Relaxed structures from a DFT study of Sb on Al's site at the Al core of the 90° Shockley partial in AlSb (F-43m)

They can include metastable forms and reference structures, such as a clean host or a free molecule. Learned potentials proposed many of the starting structures, and made any amorphous part.

The defect in the dipole's cell (Al287Sb289), relaxed in r2SCAN:
576
Lattice="21.3824 -21.4636 0.0156 23.9224 21.4636 -0.0279 0 0 17.4789" pbc="T T T"
Sb 22.236 -18.338 0.02
Al 24.73 -17.43 0.023
Sb 17.06 -14.757 0.016
Sb 24.623 -14.754 0.017
Al 19.585 -13.859 0.02
Al 27.107 -13.811 0.011
Sb 11.954 -11.183 0.023
Sb 19.558 -11.173 0.017
Sb 27.081 -11.151 0.01
Al 22.085 -10.283 0.016
Sb 22.13 -7.602 0.018
Sb 29.612 -7.613 0.009
Al 32.126 -6.754 0.027
Al 9.365 -6.682 0.02
Al 17.09 -6.716 0.012
Al 24.656 -6.698 0.017
Sb 32.175 -4.091 0.024
Sb 9.262 -3.998 0.024
Sb 17.234 -4.028 0.012
Sb 24.793 -4.018 0.019
Al 4.165 -3.121 0.018
Al 19.811 -3.142 0.017
Al 27.329 -3.109 0.019
Sb 20.208 -0.479 0.02
Al 1.225 0.454 0.031
Al 22.747 0.461 0.023
Sb 8.291 3.13 -0.006
Sb 23.044 3.128 0.011
Sb 38.569 3.066 0.006
Sb 15.624 3.398 -0.002
Al 25.59 4.037 0.017
Al 33.308 3.955 0.047
Al 41.086 4.02 -0.005
Al 18.198 4.082 0.012
Sb 18.19 6.734 0.009
Sb 25.694 6.714 0.01
Sb 33.322 6.659 0.012
Al 20.706 7.62 0.005
Al 28.236 7.595 0.016
Al 35.871 7.564 0.001
Sb 13.205 10.271 -0.004
Sb 20.72 10.284 0.005
Sb 28.265 10.279 0.006
Al 15.724 11.102 0.007
Al 23.228 11.189 -0.001
Al 30.799 11.17 0.013
Sb 15.706 13.744 0.024
Sb 23.183 13.863 -0.008
Sb 30.766 13.859 -0.001
Al 18.178 14.693 -0.017
Al 25.693 14.76 -0.008
Sb 25.577 17.436 -0.017
Al 20.538 18.32 -0.021
Al 34.697 -3.292 0.139
Sb 3.78 -0.453 0.102
Al 8.647 0.446 0.075
Sb 15.034 0.651 0.266
Sb 35.176 -0.68 0.496
Al 12.427 0.671 1.571
Sb 13.296 -3.917 2.03
Sb 37.806 -0.647 2.027
Al 13.249 -6.633 2.125
Sb 11.919 3.235 2.066
Al 9.455 7.654 2.131
Sb 18.473 -18.328 2.199
Al 20.981 -17.423 2.205
Sb 20.864 -14.748 2.202
Sb 28.353 -14.714 2.18
Al 15.744 -13.902 2.202
Al 23.374 -13.851 2.201
Sb 15.746 -11.193 2.195
Sb 23.342 -11.176 2.198
Sb 30.817 -11.164 2.177
Al 10.69 -10.252 2.213
Al 18.285 -10.289 2.205
Al 25.85 -10.264 2.2
Al 33.331 -10.331 2.196
Sb 33.321 -7.69 2.208
Sb 18.335 -7.594 2.212
Sb 25.89 -7.594 2.2
Sb 10.696 -7.532 2.204
Al 35.841 -6.91 2.239
Al 20.883 -6.709 2.206
Al 28.404 -6.696 2.196
Sb 5.485 -3.997 2.211
Sb 21.028 -4.026 2.215
Sb 28.518 -4.025 2.204
Al 38.233 -3.28 2.178
Al 31.044 -3.15 2.223
Al 15.932 -3.133 2.162
Al 23.582 -3.111 2.207
Al 8.006 -3.044 2.248
Sb 31.34 -0.481 2.216
Sb 23.963 -0.447 2.205
Al 19.094 0.481 2.209
Al 26.555 0.453 2.179
Al 42.792 0.467 2.165
Sb 4.597 3.12 2.191
Sb 19.316 3.138 2.215
Sb 26.853 3.125 2.189
Al 37.167 3.871 2.187
Al 21.84 4.044 2.199
Al 29.44 3.979 2.205
Al 7.049 4.091 2.154
Al 14.373 4.183 2.221
Sb 37.13 6.6 2.18
Sb 21.93 6.713 2.192
Sb 29.511 6.676 2.192
Sb 14.444 6.815 2.189
Al 16.968 7.616 2.202
Al 24.451 7.62 2.192
Al 32.066 7.551 2.221
Sb 16.972 10.265 2.203
Sb 24.482 10.297 2.186
Sb 32.087 10.263 2.197
Al 19.468 11.171 2.189
Al 27.006 11.195 2.187
Sb 19.422 13.836 2.183
Sb 26.975 13.876 2.181
Al 21.914 14.746 2.177
Al 29.499 14.783 2.186
Sb 21.794 17.416 2.166
Al 24.28 18.33 2.166
Sb 23.934 21.002 2.175
Sb 35.813 -4.295 2.303
Sb 16.587 -0.488 2.337
Al 5.092 0.465 2.261
Sb 34.522 3.049 2.259
Sb 7.702 -0.368 2.42
Al 33.825 0.446 2.439
Sb 12.786 -0.436 3.998
Sb 14.5 -7.53 4.347
Al 12.133 -3.051 4.28
Sb 41.546 -0.454 4.316
Al 38.946 0.403 4.263
Sb 15.566 3.133 4.344
Al 41.073 4.008 4.349
Al 10.709 4.15 4.318
Sb 10.713 6.796 4.301
Al 20.541 18.342 4.346
Sb 22.247 -18.33 4.389
Al 24.742 -17.423 4.393
Sb 17.058 -14.77 4.381
Sb 24.627 -14.75 4.385
Al 19.583 -13.866 4.385
Al 27.121 -13.84 4.381
Sb 11.955 -11.199 4.39
Sb 19.562 -11.182 4.383
Sb 27.086 -11.173 4.38
Al 22.088 -10.286 4.383
Al 29.587 -10.277 4.368
Al 14.479 -10.248 4.369
Sb 22.138 -7.607 4.384
Sb 29.605 -7.621 4.381
Al 32.115 -6.762 4.39
Al 17.061 -6.668 4.385
Al 24.661 -6.693 4.384
Al 9.442 -6.56 4.395
Sb 32.146 -4.115 4.421
Sb 39.471 -4.085 4.392
Sb 17.164 -3.963 4.404
Sb 24.804 -4.02 4.386
Sb 9.462 -3.821 4.4
Al 4.138 -3.13 4.385
Al 19.765 -3.117 4.387
Al 27.337 -3.105 4.4
Sb 35.121 -0.683 4.392
Sb 3.776 -0.459 4.384
Sb 27.71 -0.448 4.399
Al 1.246 0.464 4.364
Al 22.708 0.459 4.39
Sb 23.051 3.125 4.38
Sb 30.674 3.074 4.414
Sb 38.544 3.074 4.358
Sb 8.23 3.259 4.369
Al 18.074 4.031 4.391
Al 25.599 4.032 4.373
Sb 33.322 6.622 4.426
Sb 18.173 6.694 4.383
Sb 25.706 6.715 4.369
Al 35.867 7.544 4.373
Al 20.685 7.596 4.377
Al 28.248 7.61 4.369
Al 13.206 7.663 4.382
Sb 13.206 10.304 4.375
Sb 20.71 10.264 4.369
Sb 28.289 10.303 4.366
Al 15.728 11.123 4.398
Al 23.217 11.177 4.371
Al 30.827 11.214 4.373
Sb 15.707 13.764 4.422
Sb 23.174 13.85 4.362
Sb 30.831 13.923 4.364
Al 18.177 14.715 4.375
Al 25.681 14.75 4.362
Sb 25.558 17.423 4.353
Al 34.637 -3.258 4.455
Sb 20.133 -0.452 4.456
Al 30.293 0.392 4.521
Al 15.258 0.469 4.463
Al 33.287 3.905 4.477
Al 8.807 0.67 4.704
Al 11.157 0.672 5.809
Sb 15.758 -11.171 6.55
Sb 30.83 -11.162 6.547
Sb 37.94 -0.486 6.532
Al 26.449 0.47 6.547
Al 42.803 0.459 6.497
Sb 11.913 3.174 6.451
Al 14.397 4.062 6.54
Sb 14.436 6.721 6.54
Al 9.47 7.646 6.506
Sb 19.434 13.811 6.545
Sb 26.964 13.855 6.544
Al 21.918 14.751 6.546
Al 29.485 14.755 6.544
Sb 21.802 17.425 6.532
Al 24.291 18.339 6.54
Sb 23.979 21.017 6.535
Sb 18.455 -18.336 6.566
Al 20.97 -17.432 6.573
Sb 20.858 -14.753 6.572
Sb 28.357 -14.706 6.579
Al 15.773 -13.868 6.562
Al 23.371 -13.856 6.571
Sb 23.338 -11.178 6.569
Al 10.689 -10.253 6.573
Al 18.293 -10.279 6.561
Al 25.847 -10.264 6.562
Al 33.337 -10.297 6.572
Sb 33.334 -7.652 6.579
Sb 18.338 -7.59 6.556
Sb 25.888 -7.594 6.569
Sb 10.699 -7.535 6.574
Al 35.84 -6.812 6.615
Al 20.882 -6.71 6.561
Al 28.404 -6.692 6.566
Al 13.246 -6.616 6.552
Sb 5.46 -4.032 6.559
Sb 21.019 -4.032 6.559
Sb 28.527 -4.029 6.581
Sb 13.303 -3.901 6.551
Al 38.228 -3.156 6.563
Al 7.967 -3.066 6.57
Al 23.567 -3.119 6.56
Al 15.911 -3.046 6.614
Al 31.022 -3.049 6.585
Sb 23.914 -0.455 6.563
Sb 31.709 -0.49 6.594
Al 4.885 0.456 6.611
Al 18.832 0.457 6.633
Sb 34.698 3.001 6.648
Sb 4.593 3.132 6.566
Sb 19.28 3.109 6.568
Sb 26.824 3.136 6.564
Al 21.808 4.02 6.558
Al 29.398 4.024 6.568
Al 37.236 3.953 6.568
Al 7.055 4.099 6.582
Sb 21.924 6.697 6.558
Sb 29.49 6.709 6.563
Sb 37.172 6.657 6.556
Al 16.944 7.593 6.568
Al 24.447 7.602 6.554
Al 32.046 7.577 6.584
Sb 16.967 10.248 6.578
Sb 24.479 10.28 6.551
Sb 32.081 10.282 6.563
Al 19.468 11.149 6.555
Al 27.002 11.175 6.551
Sb 35.809 -4.171 6.653
Sb 7.374 -0.444 6.661
Sb 16.22 -0.373 6.791
Al 35.311 0.352 6.795
Sb 11.142 -0.435 8.306
Al 11.779 -3.037 8.632
Al 30.209 0.399 8.572
Al 39.178 0.445 8.646
Al 10.734 4.12 8.643
Sb 27.086 -11.148 8.748
Al 14.484 -10.28 8.738
Al 29.595 -10.269 8.732
Sb 14.53 -7.58 8.713
Sb 29.618 -7.609 8.747
Al 17.082 -6.702 8.746
Al 24.645 -6.699 8.749
Sb 39.479 -4.124 8.715
Sb 17.217 -4.02 8.744
Al 19.787 -3.132 8.748
Al 27.295 -3.107 8.737
Sb 20.162 -0.471 8.741
Sb 41.681 -0.47 8.717
Sb 27.637 -0.447 8.73
Al 22.694 0.461 8.733
Sb 8.298 3.127 8.73
Sb 23.033 3.125 8.746
Sb 30.649 3.073 8.737
Sb 38.58 3.083 8.75
Sb 15.642 3.265 8.742
Al 25.577 4.035 8.745
Al 41.096 4.034 8.733
Al 18.134 4.092 8.749
Sb 18.208 6.741 8.748
Sb 25.69 6.712 8.745
Sb 10.709 6.769 8.682
Al 35.854 7.55 8.733
Al 13.212 7.625 8.72
Al 20.711 7.625 8.743
Al 28.23 7.599 8.75
Sb 13.21 10.27 8.723
Sb 20.728 10.288 8.742
Sb 28.263 10.282 8.743
Al 23.233 11.19 8.736
Al 30.797 11.169 8.75
Sb 23.188 13.863 8.731
Sb 30.766 13.857 8.737
Al 18.183 14.684 8.726
Al 25.697 14.76 8.731
Sb 25.583 17.435 8.723
Al 20.548 18.313 8.725
Sb 22.241 -18.336 8.759
Al 24.734 -17.428 8.763
Sb 24.628 -14.752 8.756
Sb 17.062 -14.748 8.753
Al 19.587 -13.851 8.756
Al 27.112 -13.809 8.751
Sb 11.948 -11.194 8.761
Sb 19.555 -11.167 8.753
Al 22.082 -10.28 8.752
Sb 22.12 -7.602 8.753
Al 9.363 -6.677 8.76
Al 32.129 -6.742 8.764
Sb 32.172 -4.083 8.762
Sb 9.268 -3.995 8.764
Sb 24.769 -4.025 8.753
Al 4.17 -3.12 8.759
Sb 3.795 -0.452 8.846
Al 8.65 0.44 8.809
Al 1.246 0.458 8.781
Al 33.268 3.888 8.778
Sb 33.314 6.611 8.756
Al 15.717 11.135 8.758
Sb 15.692 13.787 8.787
Al 34.692 -3.299 8.899
Al 15.084 0.684 9.074
Sb 35.17 -0.683 9.353
Al 12.717 0.674 10.144
Sb 37.818 -0.654 10.651
Sb 13.311 -3.9 10.762
Sb 11.933 3.18 10.803
Sb 18.483 -18.324 10.936
Al 20.99 -17.42 10.944
Sb 20.864 -14.745 10.938
Sb 28.358 -14.719 10.917
Al 15.739 -13.902 10.937
Al 23.375 -13.852 10.938
Sb 15.74 -11.194 10.932
Sb 23.337 -11.177 10.934
Sb 30.823 -11.17 10.911
Al 18.279 -10.288 10.941
Al 25.845 -10.27 10.936
Al 33.343 -10.349 10.925
Al 10.688 -10.247 10.948
Sb 33.334 -7.709 10.928
Sb 18.324 -7.593 10.947
Sb 25.876 -7.6 10.933
Sb 10.701 -7.528 10.94
Al 20.87 -6.711 10.94
Al 28.39 -6.709 10.926
Al 13.251 -6.611 10.861
Sb 21.002 -4.029 10.947
Sb 28.483 -4.037 10.924
Al 38.248 -3.285 10.907
Al 30.999 -3.16 10.938
Al 15.95 -3.078 10.904
Al 23.549 -3.116 10.936
Sb 31.242 -0.482 10.857
Sb 23.869 -0.448 10.937
Al 26.418 0.475 10.902
Al 42.819 0.475 10.91
Sb 4.598 3.119 10.93
Sb 19.306 3.118 10.929
Sb 26.826 3.135 10.931
Al 37.163 3.876 10.92
Al 21.819 4.034 10.934
Al 29.412 4 10.927
Al 7.052 4.085 10.886
Al 14.372 4.171 10.879
Sb 37.12 6.602 10.915
Sb 21.931 6.706 10.929
Sb 29.498 6.691 10.933
Sb 14.451 6.805 10.925
Al 32.06 7.547 10.949
Al 9.464 7.647 10.863
Al 16.966 7.619 10.927
Al 24.449 7.617 10.929
Sb 16.976 10.268 10.936
Sb 24.483 10.294 10.925
Sb 32.087 10.261 10.932
Al 19.473 11.167 10.927
Al 27.006 11.195 10.926
Sb 19.431 13.83 10.923
Sb 26.977 13.876 10.921
Al 21.922 14.742 10.918
Al 29.5 14.783 10.924
Sb 21.806 17.412 10.908
Al 24.291 18.328 10.908
Sb 23.954 21.001 10.926
Al 35.832 -6.859 11.016
Sb 5.489 -3.997 10.951
Al 8.01 -3.044 10.986
Sb 16.555 -0.46 10.996
Al 5.1 0.465 11.005
Al 19.047 0.451 10.957
Sb 34.513 3.012 11.02
Sb 35.793 -4.216 11.11
Sb 7.704 -0.369 11.158
Al 33.722 0.428 11.289
Sb 12.749 -0.408 12.678
Al 38.903 0.439 12.943
Al 12.144 -3.014 13.001
Sb 41.497 -0.462 13.014
Al 30.096 0.446 13.038
Sb 15.558 3.131 13.043
Al 10.717 4.135 13.001
Sb 10.713 6.785 13.038
Sb 22.248 -18.333 13.13
Al 24.743 -17.429 13.131
Sb 17.058 -14.763 13.117
Sb 24.62 -14.759 13.123
Al 19.585 -13.865 13.121
Al 27.116 -13.858 13.116
Sb 11.953 -11.194 13.126
Sb 19.558 -11.183 13.119
Sb 27.069 -11.194 13.116
Al 22.083 -10.29 13.119
Al 29.572 -10.316 13.101
Al 14.479 -10.245 13.107
Sb 29.567 -7.667 13.111
Sb 22.125 -7.612 13.119
Sb 14.499 -7.528 13.082
Al 32.089 -6.886 13.111
Al 17.062 -6.674 13.133
Al 24.647 -6.703 13.117
Al 9.445 -6.555 13.129
Sb 32.074 -4.256 13.099
Sb 39.475 -4.094 13.123
Sb 17.165 -3.973 13.136
Sb 24.771 -4.028 13.116
Sb 9.473 -3.818 13.136
Al 4.142 -3.131 13.124
Al 19.764 -3.123 13.135
Al 27.297 -3.123 13.109
Sb 3.784 -0.459 13.132
Sb 27.576 -0.451 13.103
Al 1.253 0.463 13.116
Al 15.227 0.465 13.097
Sb 23.047 3.129 13.118
Sb 30.656 3.088 13.138
Sb 38.553 3.102 13.085
Sb 8.232 3.259 13.105
Al 18.067 4.02 13.093
Al 25.588 4.045 13.114
Al 41.092 4.019 13.082
Sb 18.176 6.684 13.107
Sb 25.703 6.724 13.113
Al 20.685 7.592 13.11
Al 28.244 7.619 13.111
Al 35.864 7.551 13.108
Al 13.206 7.653 13.102
Sb 13.206 10.294 13.116
Sb 20.713 10.26 13.108
Sb 28.289 10.31 13.108
Al 15.729 11.108 13.129
Al 23.219 11.174 13.11
Al 30.827 11.218 13.107
Sb 23.178 13.848 13.104
Sb 30.834 13.927 13.101
Al 18.182 14.703 13.112
Al 25.685 14.748 13.103
Sb 25.563 17.422 13.096
Al 20.542 18.335 13.079
Sb 20.154 -0.461 13.187
Al 22.709 0.464 13.155
Al 33.286 3.921 13.211
Sb 33.315 6.633 13.162
Sb 15.714 13.75 13.158
Al 34.506 -3.318 13.283
Al 8.799 0.669 13.441
Sb 33.989 -0.694 13.762
Al 11.164 0.679 14.506
Sb 31.382 -0.667 15.085
Sb 37.92 -0.506 15.184
Al 42.746 0.452 15.227
Sb 11.889 3.178 15.178
Al 14.36 4.069 15.195
Al 9.465 7.639 15.235
Sb 18.45 -18.338 15.303
Al 20.968 -17.437 15.311
Sb 20.851 -14.759 15.311
Sb 28.353 -14.711 15.318
Al 15.788 -13.854 15.304
Al 23.364 -13.866 15.31
Sb 15.764 -11.161 15.288
Sb 23.326 -11.19 15.308
Sb 30.823 -11.172 15.287
Al 10.691 -10.252 15.312
Al 18.301 -10.28 15.304
Al 25.834 -10.287 15.3
Al 33.334 -10.32 15.314
Sb 33.326 -7.677 15.322
Sb 18.346 -7.594 15.299
Sb 25.86 -7.619 15.305
Sb 10.698 -7.534 15.311
Al 35.838 -6.854 15.346
Al 20.889 -6.713 15.306
Al 28.374 -6.749 15.301
Al 13.247 -6.625 15.289
Sb 28.442 -4.086 15.302
Sb 5.461 -4.033 15.3
Sb 21.029 -4.035 15.303
Sb 13.285 -3.906 15.282
Al 30.962 -3.296 15.282
Al 38.209 -3.185 15.285
Al 7.97 -3.074 15.3
Al 23.578 -3.12 15.31
Sb 23.936 -0.456 15.321
Al 26.464 0.481 15.313
Sb 4.593 3.13 15.307
Sb 19.294 3.131 15.285
Sb 26.822 3.145 15.305
Al 21.829 4.032 15.3
Al 29.392 4.027 15.301
Al 37.269 3.998 15.309
Al 7.054 4.096 15.314
Sb 14.434 6.726 15.282
Sb 21.925 6.705 15.299
Sb 29.492 6.712 15.302
Sb 37.186 6.69 15.291
Al 16.95 7.578 15.288
Al 24.449 7.608 15.299
Al 32.043 7.594 15.319
Sb 16.972 10.228 15.306
Sb 24.479 10.284 15.295
Sb 32.079 10.293 15.299
Al 19.468 11.147 15.292
Al 27.003 11.178 15.294
Sb 19.435 13.81 15.287
Sb 26.965 13.857 15.287
Al 21.918 14.751 15.283
Al 29.488 14.753 15.282
Sb 21.799 17.427 15.271
Al 24.287 18.34 15.277
Sb 23.94 21.016 15.263
Sb 35.801 -4.212 15.394
Al 15.898 -3.125 15.36
Sb 7.383 -0.449 15.408
Sb 16.337 -0.431 15.378
Al 4.891 0.455 15.359
Al 18.949 0.484 15.375
Sb 34.73 3.08 15.387
Al 35.461 0.479 15.612
Sb 11.156 -0.445 17.029
Al 11.779 -3.06 17.378
Sb 41.619 -0.468 17.449
Sb 27.775 -0.45 17.428
Al 30.38 0.445 17.42
Al 39.076 0.399 17.402
Al 10.716 4.136 17.357
Sb 10.699 6.779 17.424
Al 14.492 -10.279 17.48
Al 29.591 -10.274 17.472
Sb 14.534 -7.579 17.452
Sb 39.466 -4.11 17.453
Sb 30.701 3.111 17.456
Al 13.202 7.626 17.46
